Calculated properties

compound & case & functional & distance from the Pd atom to its nearest neighbour, Te (charge -3) [Å] & displacement of the Pd atom from the lattice site (charge -3) [Å] \\
\hline
rhombohedral bismuth telluride & palladium atom occupying a bismuth lattice site ($\mathrm{Pd_{Bi}}$) & HSE06 hybrid DFT & 2.65 & 1.65 \\